DFT results

crystal	symmetry	system	method	remark	result
Na4CP2O7·2H2O	P-4	-	r2SCAN+rVV10	-	shortest H–O distance 0.97 Å; shortest C–O distance 1.23 Å; shortest P–O distance 1.51 Å; shortest Na–O distance 2.28 Å
Ba<sub>2</sub>PtRh	Amm2	-	DFT-r2SCAN	-	average interband ε₂ between 800 and 2500 nm 9.8
C<sub>21</sub>H<sub>14</sub>F<sub>2</sub>OS	P2<sub>1</sub>	-	r2SCAN+rVV10	-	energy separation ΔE to the next valence band 0.07 eV
Sb2SeBr	R-3m	-	r2SCAN+rVV10	-	principal component of the electric field gradient at the selenium site -5.77 ×10²¹ V/m²; asymmetry parameter η of the Se EFG tensor 0.00; principal component of the electric field gradient at the bromine site 10.0 ×10²¹ V/m²; asymmetry parameter η of the Br EFG tensor 0.00; modulus of the bromine nuclear quadrupole coupling e²Qq/h 75.0 MHz; highest nuclear quadrupole resonance frequency of bromine 37.5 MHz
ZrTaB3	Cmcm	-	DFT-r2SCAN	-	volume-normalized absorption cross section of a small nanosphere in water (400–700 nm) 13 μm²/μm³; volume-normalized absorption cross section of a small nanosphere in water (700–1350 nm) 5.0 μm²/μm³
HfInMnS<sub>3</sub>	Cmcm	-	DFT-r2SCAN	-	Mn 3d electron count per atom (filled states) 5.5; centre of gravity of the occupied Mn 3d states with respect to the Fermi energy -3.56 eV; In 5s electron count per atom (filled states) 1.7; centre of gravity of the occupied In 5s states with respect to the Fermi energy -4.56 eV; In 5p electron count per atom (filled states) 1.3; Hf 5d electron count per atom (filled states) 2.8
F<sub>6</sub>GdRb<sub>2</sub>	P-62m	-	DFT-r2SCAN	-	ω<sub>p</sub> 0.70 eV; RMS Fermi velocity 0.57 ×10⁵ m/s; bulk resistivity × electron mean free path 63.8 ×10⁻¹⁶ Ω m²; ħω_p,min 0.32 eV; plasma frequency along the direction where it is highest 1.12 eV; resistivity scaling figure of merit ρλ for the best axis 26.9 ×10⁻¹⁶ Ω m²
InIrSc	P-62m	Mössbauer hyperfine parameters of 193Ir	DFT-r2SCAN	-	site-averaged isomer shift δ<sub>IS</sub> (rel. to Ir metal) 0.32 mm/s
Hf4AlC2N	P63/mmc	-	DFT-r2SCAN	-	450 nm reflectance 48 %; 550 nm reflectance 48 %; 633 nm reflectance 48 %; 650 nm reflectance 48 %
Sb<sub>3</sub>ScTe<sub>6</sub>	R-3m	-	r2SCAN+rVV10	-	avg. Bader vol. (Sc) 12.4 Å3; avg. Bader vol. (Sb) 25.3 Å3; avg. Bader vol. (Te) 39.3 Å3
C<sub>4</sub>H<sub>16</sub>Br<sub>3</sub>CeO<sub>4</sub>	P-1	-	DFT-HSE06	-	calculated band gap 4.7 eV
Sb<sub>3</sub>Tb<sub>4</sub>	I-43d	-	r2SCAN+rVV10	4f levels left out	calculated band gap with SOC 0.00 eV